Simulation summary

Experiment gives YTaO4 (phase not stated) an optical gap of 5.0 eV (luminescence excitation spectrum). According to HSE06@PBE, YTaO4 [I-4m2] has a calculated band gap of 4.33 eV.
According to rev-vdW-DF2, Hf4N3 [No. 139] has a calculated band gap of 0.00 eV.
At the r2SCAN+D3(BJ) level, Sn2SiGeO8 [No. 47] (+1% uniaxial strain along [100]) shows a calculated band gap of 1.75 eV.
According to PBEsol, PbSnCdS3 [I4mm] has a calculated band gap of 0.00 eV.